crystal  symmetry  system  method  remark  result
Pt2Mo-type VNi2  Immm  (100) surface, 5.1 Å film  PBE  -  density of states within about 0.2 eV of the Fermi energy 1.599 states/eV per atom
ZnPd4Mn (010)  P21/m, No. 11  film 4.1 angstroms in thickness  r²SCAN  not the ground state  density of states within about 0.2 eV of the Fermi energy 0.378 states/eV per atom; highest spin magnetic moment among all atomic sites 4.266 Bohr magnetons
Be2CaGe2 (100)  P4/nmm, No. 129  film 8.1 angstroms in thickness  PBEsol+D3  -  density of states within about 0.2 eV of the Fermi energy 0.258 states/eV per atom
PtPb4  P4/nbm  (101) surface, 6.7 Å film  PBE  doubtful  density of states within about 0.2 eV of the Fermi energy 0.302 states/eV per atom
AgAl3  -  (111) film, approx. thickness 9 Å, Ga instead of the outermost Ag  PBE  doubtful  density of states within about 0.2 eV of the Fermi energy 0.497 states/eV per atom
Ta2AsP  Imm2  (010) surface, 10.2 Å film  LDA  -  density of states within about 0.2 eV of the Fermi energy 0.498 states/eV per atom
NiCoGeSi  -  (001) film, approximately 9 Å thick, indexed in the ordered unit cell, with Pt on the outermost Co sites  PBE  -  density of states within about 0.2 eV of the Fermi energy 0.466 states/eV per atom
NiMg3C4 (010)  Immm, No. 71  film 10.8 angstroms in thickness  PBE  -  density of states within about 0.2 eV of the Fermi energy 0.291 states/eV per atom
Al2Mg  -  (0001) film, ≈7-Å-thick layer, film plane {111} in the underlying cubic frame  PBE  doubtful  density of states within about 0.2 eV of the Fermi energy 0.606 states/eV per atom
Ti2SiGe (010)  C2/m, No. 12  film 9.1 angstroms in thickness  PBEsol  -  density of states within about 0.2 eV of the Fermi energy 0.899 states/eV per atom
PtZrSi2 (100)  Pmn21, No. 31  film 6.1 angstroms in thickness  PW91  -  density of states within about 0.2 eV of the Fermi energy 0.507 states/eV per atom
PdTeSe (001)  C2/m, No. 12  film 11.5 angstroms in thickness  LDA  -  density of states within about 0.2 eV of the Fermi energy 0.537 states/eV per atom
FeNiB2  Amm2  (010) surface, 5.8 Å film  PBE  -  density of states within about 0.2 eV of the Fermi energy 0.634 states/eV per atom; degree of spin polarisation around E_F -20.79 %; highest spin magnetic moment among all atomic sites 2.002 Bohr magnetons
WMo  Cmmm  (100) surface, 6.3 Å film  PBEsol  -  density of states within about 0.2 eV of the Fermi energy 1.242 states/eV per atom
HgPt3 (111)  Pm-3m, No. 221  film 9.3 angstroms in thickness  optB88-vdW  -  density of states within about 0.2 eV of the Fermi energy 1.124 states/eV per atom
B1 tantalum monocarbide (110)  -  film 11.0 angstroms in thickness  RPBE  -  density of states within about 0.2 eV of the Fermi energy 0.362 states/eV per atom
TiAu2  I4/mmm  (001) surface, 16.9 Å film  PBE  -  density of states within about 0.2 eV of the Fermi energy 0.892 states/eV per atom; degree of spin polarisation around E_F 23.87 %; highest spin magnetic moment among all atomic sites 0.565 Bohr magnetons
FeB-type hafnium monosilicide (100)  -  film 3.5 angstroms in thickness  optB88-vdW  -  density of states within about 0.2 eV of the Fermi energy 0.813 states/eV per atom
Ag2ScLi2  C2/m, No. 12  -  PBE  -  density of states within about 0.2 eV of the Fermi energy 0.457 states/eV per atom
ZrRu  -  (110) film, thickness ≈ 11 Å  PBEsol  -  density of states within about 0.2 eV of the Fermi energy 0.676 states/eV per atom
EuS  Fm-3m  (001) surface, 11.4 Å film  PBE  doubtful  density of states within about 0.2 eV of the Fermi energy 0.735 states/eV per atom; degree of spin polarisation around E_F 81.79 %
Al6Co2RhRu3 (100)  P2/m, No. 10  film 6.2 angstroms in thickness  PBE  -  density of states within about 0.2 eV of the Fermi energy 0.899 states/eV per atom
CdI2-type platinum diselenide  -  sheet, thickness of 4 layers  r²SCAN+SOC  doubtful  density of states within about 0.2 eV of the Fermi energy 0.129 states/eV per atom
HfZrSe2Te2  P2/m  sheet, 1 layer  revPBE  -  density of states within about 0.2 eV of the Fermi energy 0.185 states/eV per atom
ZrCuSi2  P4/nmm  -  PBEsol  -  density of states within about 0.2 eV of the Fermi energy 0.423 states/eV per atom
tungsten phosphide  -  (100) film, approx. thickness 9 Å, Sb instead of the outermost P  PBE  -  density of states within about 0.2 eV of the Fermi energy 0.624 states/eV per atom
WMo4  Fmmm  (010) surface, 4.4 Å film  LDA  -  density of states within about 0.2 eV of the Fermi energy 0.987 states/eV per atom
In2NSb  R3m  (11-20) surface, 7.8 Å film  r²SCAN  -  density of states within about 0.2 eV of the Fermi energy 0.134 states/eV per atom
L11 CuNi (11-20)  R-3m, No. 166  film 4.9 angstroms in thickness  BLYP  -  density of states within about 0.2 eV of the Fermi energy 1.240 states/eV per atom; degree of spin polarisation around E_F -67.26 %; highest spin magnetic moment among all atomic sites 0.480 Bohr magnetons
aluminum (001)  -  film 6.0 angstroms in thickness  PBEsol  doubtful  density of states within about 0.2 eV of the Fermi energy 0.370 states/eV per atom
diiron arsenide (100)  P4/nmm, No. 129  film 8.9 angstroms in thickness  PBEsol  -  density of states within about 0.2 eV of the Fermi energy 0.964 states/eV per atom; degree of spin polarisation around E_F -30.46 %; highest spin magnetic moment among all atomic sites 2.549 Bohr magnetons
rock-salt AlAs  Fm-3m  (001) surface, 15.8 Å film  LDA (VWN)  -  density of states within about 0.2 eV of the Fermi energy 0.452 states/eV per atom